DFT results

## Ba2P2O7 (Pnma)
DFT-r2SCAN results
per-atom electron population of the occupied Ba(5p) states: 5.9
band center ε_5p − E_VBM of occupied Ba states: -9.99 eV
per-atom electron population of the occupied P(3p) states: 1.1
band center ε_3p − E_VBM of occupied P states: -4.83 eV
per-atom electron population of the occupied O(2p) states: 5.1
band center ε_2p − E_VBM of occupied O states: -2.37 eV